Compound, Space group, Method, Remark, Energy of mixing from Cd5STe4 and Cd5SSe4 in the C2/m structure [meV/atom]
Cd5STe2Se2, No. 8, PET-MAD-S 1.6 (machine-learned potential), doubtful: the cell and its end members may not have kept one structure, 10.83